Simulation summary

HSE06 on r2SCAN geometries predicts that a Zn atom (bonded to 4 O at 1.96 to 2.04 Å) in non-crystalline In–Ga–Zn oxide with [In]:[Ga]:[Zn] = 2:1:3 (defect-free, melt-quenched sample 4) (remark: such values missed their lab check; a learned potential made the glass) has a zinc-67 quadrupolar coupling C_Q of 16.9 MHz. HSE06 on r2SCAN geometries predicts that a Zn atom (bonded to 4 O; 3.32 Å from the defect) at an O vacancy holding one H (charge -1; as H on metal; the missing O was bonded to 2 In and 2 Zn; nearest metals Zn at 1.8 Å, Zn at 2.0 Å, In at 2.3 Å, In at 2.7 Å and Zn at 3.4 Å) in amorphous In-Zn-O with In:Zn = 1:5 (remark: such values missed their lab check; a learned potential made the glass; it may ionize in a larger cell; metals trap two of the electrons, and in HSE06 such forms are almost never as stable as charge +1) has a zinc-67 quadrupolar coupling C_Q of 31.0 MHz. LAK on r2SCAN geometries gives a Zn atom (neighbours O at 1.92, 2.02 and 2.03 Å; H at 1.64 Å; nearest metal Zn at 2.74 Å; 1.64 Å from the defect) at interstitial H (charge -1; as H on metal; nearest metals Zn at 1.6 Å, Zn at 1.7 Å, Zn at 2.7 Å, In at 2.9 Å and Zn at 3.2 Å) in amorphous In-Zn-O with In:Zn = 1:3 (remark: such values missed their lab check; a learned potential made the glass; usually not the lowest form at this charge; includes a lasting rearrangement of the glass) a zinc-67 quadrupolar coupling C_Q of 23.2 MHz and an electric field gradient asymmetry parameter of 0.62. HSE06 on r2SCAN geometries predicts that a Zn atom (bonded to 4 O; 3.52 Å from the defect) at an O vacancy holding one H (charge +1; as H on metal; the missing O was bonded to 1 Ga and 3 Zn; nearest metals Zn at 1.7 Å, Zn at 2.1 Å, Ga at 2.7 Å, Zn at 2.7 Å and Ga at 3.5 Å) in non-crystalline In–Ga–Zn oxide with [In]:[Ga]:[Zn] = 1:3:6 (remark: such values missed their lab check; a learned potential made the glass) has a zinc-67 quadrupolar coupling C_Q of 20.4 MHz. LAK on r2SCAN geometries predicts that a Zn atom (bonded to 4 O; 2.44 Å from the defect) at interstitial H (charge -1; as a hydroxyl; nearest metals Zn at 2.2 Å, Zn at 2.4 Å, Zn at 2.4 Å, Zn at 2.4 Å and Zn at 2.8 Å) in amorphous Ga-Zn-O with Ga:Zn = 1:5 (remark: such values missed their lab check; a learned potential made the glass; it may ionize in a larger cell; metals trap two of the electrons, and in HSE06 such forms are almost never as stable as charge +1; includes a lasting rearrangement of the glass) has a zinc-67 quadrupolar coupling C_Q of -11.7 MHz. HSE06 on r2SCAN geometries gives a Zn atom (with a share of the trapped electrons; neighbours O at 1.91, 2.03, 2.18 and 2.34 Å; nearest metal Zn at 2.44 Å; 2.59 Å from the defect) at interstitial H (charge -1; as a hydroxyl; nearest metals Zn at 2.6 Å, In at 2.6 Å, In at 2.9 Å, In at 2.9 Å and In at 3.0 Å) in non-crystalline In–Ga–Zn oxide with [In]:[Ga]:[Zn] = 2:1:2 (remark: such values missed their lab check; a learned potential made the glass; it may ionize in a larger cell; metals trap two of the electrons, and in HSE06 such forms are almost never as stable as charge +1; the sign means little, as η is near 1) a zinc-67 quadrupolar coupling C_Q of 20.1 MHz and an electric field gradient asymmetry parameter of 0.96. DFT (r2SCAN) gives a Zn atom (bonded to 4 O; 3.41 Å from the defect) at an O vacancy holding one H (charge -1; as H on metal; the missing O was bonded to 2 Ga and 1 Zn; nearest metals Ga at 1.4 Å, Ga at 2.1 Å, Zn at 2.6 Å, Ga at 2.9 Å and Ga at 3.1 Å) in non-crystalline In–Ga–Zn oxide with [In]:[Ga]:[Zn] = 1:2:1 (remark: such values missed their lab check; a learned potential made the glass; it may ionize in a larger cell; metals trap two of the electrons, and in HSE06 such forms are almost never as stable as charge +1) a zinc-67 quadrupolar coupling C_Q of -37.5 MHz and an electric field gradient asymmetry parameter of 0.14. LAK on r2SCAN geometries predicts that a Zn atom (bonded to 4 O; 3.38 Å from the defect) at an O vacancy holding two H (charge 0; as two H on metals; the missing O was bonded to 3 Ga and 1 Zn; nearest metals Ga at 1.7 Å, Ga at 2.0 Å, Ga at 2.4 Å, Zn at 2.7 Å and Ga at 3.5 Å) in non-crystalline In–Ga–Zn oxide with [In]:[Ga]:[Zn] = 1:4:1 (remark: such values missed their lab check; a learned potential made the glass) has a zinc-67 quadrupolar coupling C_Q of -24.3 MHz. HSE06 on r2SCAN geometries gives a Zn atom (bonded to 4 O; 3.41 Å from the defect) at an O vacancy holding two H (charge 0; as two H on metals; the missing O was bonded to 1 In and 3 Zn; nearest metals Zn at 1.8 Å, In at 1.8 Å, Zn at 2.2 Å, Zn at 2.7 Å and In at 3.2 Å) in amorphous In-Zn oxide (In:Zn = 1:2) (remark: such values missed their lab check; a learned potential made the glass) a zinc-67 quadrupolar coupling C_Q of 15.7 MHz. HSE06 on r2SCAN geometries gives a Zn atom (with a share of the trapped electrons; neighbours O at 1.89 and 2.01 Å; nearest metal Ga at 2.32 Å; 2.31 Å from the defect) at interstitial H (charge -1; as a hydroxyl; nearest metals Zn at 2.3 Å, Zn at 2.4 Å, Ga at 2.6 Å, Zn at 2.9 Å and Ga at 2.9 Å) in amorphous Ga-Zn-O with Ga:Zn = 1:1 (remark: such values missed their lab check; a learned potential made the glass; metals trap two of the electrons; includes a lasting rearrangement of the glass) a zinc-67 quadrupolar coupling C_Q of 48.3 MHz and an electric field gradient asymmetry parameter of 0.71. DFT (r2SCAN) predicts that a Zn atom (bonded to 4 O at 1.95 to 2.03 Å) in non-crystalline In–Ga–Zn oxide with [In]:[Ga]:[Zn] = 1:1:4 (defect-free, melt-quenched sample 6) (remark: such values missed their lab check; a learned potential made the glass) has a zinc-67 quadrupolar coupling C_Q of -5.8 MHz and an electric field gradient asymmetry parameter of 0.76. HSE06 on r2SCAN geometries predicts that a Zn atom (bonded to 4 O at 1.94 to 2.05 Å) (the higher in coupling of 2 such) in amorphous In-Ga-Zn oxide (In:Ga:Zn = 5:1:6) (defect-free, quenched sample 6) (remark: such values missed their lab check; a learned potential made the glass) has a zinc-67 quadrupolar coupling C_Q of 21.0 MHz. DFT (r2SCAN) predicts that a Zn atom (bonded to 4 O; 3.53 Å from the defect) at an O vacancy holding one H (charge -1; as H on metal; the missing O was bonded to 4 Zn; nearest metals Zn at 1.8 Å, Zn at 1.8 Å, Zn at 2.0 Å, Zn at 2.2 Å and Ga at 3.1 Å) in amorphous Ga-Zn-O with Ga:Zn = 1:2 (remark: such values missed their lab check; a learned potential made the glass; it may ionize in a larger cell; metals trap two of the electrons, and in HSE06 such forms are almost never as stable as charge +1) has a zinc-67 quadrupolar coupling C_Q of -19.6 MHz and an electric field gradient asymmetry parameter of 0.84. DFT (r2SCAN) gives a Zn atom (bonded to 4 O; 3.87 Å from the defect) at an O vacancy holding two H (charge +2; as one H on metal and a hydroxyl; the missing O was bonded to 2 In, 1 Ga and 1 Zn; nearest metals In at 2.2 Å, Zn at 2.2 Å, In at 2.3 Å, Ga at 2.3 Å and In at 3.4 Å) in non-crystalline In–Ga–Zn oxide with [In]:[Ga]:[Zn] = 5:1:3 (remark: such values missed their lab check; a learned potential made the glass) a zinc-67 quadrupolar coupling C_Q of 27.7 MHz and an electric field gradient asymmetry parameter of 0.68. HSE06 on r2SCAN geometries predicts that a Zn atom (bonded to 4 O; 3.28 Å from the defect) at interstitial H (charge -1; as H on metal; nearest metals Ga at 1.6 Å, Zn at 2.1 Å, Ga at 2.3 Å, Ga at 2.9 Å and Ga at 3.1 Å) in amorphous Ga-Zn-O with Ga:Zn = 2:1 (remark: such values missed their lab check; a learned potential made the glass; usually not the lowest form at this charge; includes a lasting rearrangement of the glass) has a zinc-67 quadrupolar coupling C_Q of 30.0 MHz. DFT (r2SCAN) predicts that a Zn atom (bonded to 4 O; 3.63 Å from the defect) at an O vacancy holding one H (charge -1; as H on metal; the missing O was bonded to 1 In and 2 Ga; nearest metals Ga at 1.7 Å, Ga at 1.8 Å, In at 2.4 Å, Zn at 2.8 Å and Zn at 3.2 Å) in amorphous InGaZnO$_{4}$ (a-InGaZnO$_{4}$) (remark: such values missed their lab check; a learned potential made the glass; metals trap two of the electrons, and in HSE06 such forms are almost never as stable as charge +1) has a zinc-67 quadrupolar coupling C_Q of 24.1 MHz and an electric field gradient asymmetry parameter of 0.54. DFT (r2SCAN) predicts that a Zn atom (bonded to 5 O; 3.92 Å from the defect) at an O vacancy with one H 2.1 Å away (charge -1; as H on metal; the missing O was bonded to 1 In and 3 Zn; the metals nearest to the vacant site are Zn at 1.6 Å, Zn at 1.9 Å, In at 2.0 Å, Zn at 2.7 Å and Zn at 3.3 Å) in non-crystalline In–Ga–Zn oxide with [In]:[Ga]:[Zn] = 3:1:1 (remark: such values missed their lab check; a learned potential made the glass; it may ionize in a larger cell; metals trap two of the electrons, and in HSE06 such forms are almost never as stable as charge +1; the sign means little, as η is near 1) has a zinc-67 quadrupolar coupling C_Q of -6.8 MHz and an electric field gradient asymmetry parameter of 0.93. LAK on r2SCAN geometries gives a Zn atom (bonded to 5 O; to 4 O without the defect; 3.88 Å from the defect) at interstitial H (charge +1; as a hydroxyl; nearest metals In at 2.6 Å, In at 2.7 Å, In at 2.8 Å, Zn at 3.0 Å and In at 3.1 Å) in amorphous In-Zn-O with In:Zn = 1:1 (remark: such values missed their lab check; a learned potential made the glass) a zinc-67 quadrupolar coupling C_Q of 22.8 MHz. LAK on r2SCAN geometries gives a Zn atom (bonded to 4 O; 2.94 Å from the defect) at an O vacancy (charge 0; the missing O was bonded to 1 In and 2 Ga; nearest metals Ga at 1.6 Å, In at 1.7 Å, Ga at 2.2 Å, Zn at 2.9 Å and In at 3.1 Å) in non-crystalline In–Ga–Zn oxide with [In]:[Ga]:[Zn] = 2:3:1 (remark: such values missed their lab check; a learned potential made the glass) a zinc-67 quadrupolar coupling C_Q of 21.0 MHz.